1. amorphous Ga-Zn oxide (Ga:Zn = 5:1), O atom (neighbours Ga at 1.90 Å (which has 4 O), Ga at 1.92 Å (4 O), Zn at 2.01 Å (4 O); 2.64 Å from the defect) at an O vacancy (charge +1; the missing O was bonded to 3 Ga; nearest metals Ga at 1.7 Å, Ga at 1.7 Å, Ga at 1.9 Å, Ga at 3.2 Å and Zn at 3.3 Å): HSE06 on r2SCAN geometries (remark: a learned potential made the glass; this form is never the stable one in HSE06) s-orbital spin population in the atom's PAW sphere 0.021 electrons, p-electron spin moment of the atom within its PAW sphere 0.076 electrons
2. amorphous In-Zn mixed oxide with a molar In-to-Zn ratio of 1:2, O atom (neighbours Zn at 1.98 Å (which has 4 O), In at 2.11 Å (6 O), In at 2.13 Å (4 O), Zn at 2.26 Å (5 O); 2.56 Å from the defect) at an O vacancy (charge +1; the missing O was bonded to 4 In; nearest metals In at 1.9 Å, In at 2.0 Å, In at 2.5 Å, Zn at 2.9 Å and In at 3.0 Å): LAK on r2SCAN geometries (remark: a learned potential made the glass; it may ionize in a larger cell; this form is never the stable one in HSE06) s-orbital spin population in the atom's PAW sphere 0.008 electrons, p-electron spin moment of the atom within its PAW sphere 0.062 electrons
3. a-InGaZnO4 (cooling rate 3 K/ps), In atom (neighbours O at 2.05, 2.14, 2.15, 2.15 and 2.31 Å; nearest metal Zn at 2.97 Å; 2.11 Å from the defect) with the most spin in its sphere at an O vacancy holding one H (charge 0; as H on metal; the missing O was bonded to 3 In; nearest metals In at 2.1 Å, In at 2.1 Å, In at 2.2 Å, Zn at 2.9 Å and Ga at 3.5 Å): r2SCAN (remark: a learned potential made the glass; it may ionize in a larger cell; this form is never the stable one in HSE06) s-orbital spin population in the atom's PAW sphere 0.038 electrons, p-electron spin moment of the atom within its PAW sphere 0.034 electrons, d spin density integrated over the atom's PAW sphere 0.011 electrons
4. amorphous phase of In-Ga-Zn-O with 4:2:3 cation stoichiometry, In atom (neighbours O at 2.02, 2.14, 2.16, 2.20 and 2.24 Å; nearest metal Zn at 2.99 Å; 2.41 Å from the defect) at an O vacancy (charge +1; the missing O was bonded to 4 In; nearest metals In at 2.2 Å, In at 2.3 Å, In at 2.4 Å, In at 2.5 Å and In at 3.2 Å): HSE06 on r2SCAN geometries (remark: a learned potential made the glass; it may ionize in a larger cell; this form is never the stable one in HSE06) s-orbital spin population in the atom's PAW sphere 0.022 electrons, p-electron spin moment of the atom within its PAW sphere 0.013 electrons, d spin density integrated over the atom's PAW sphere 0.004 electrons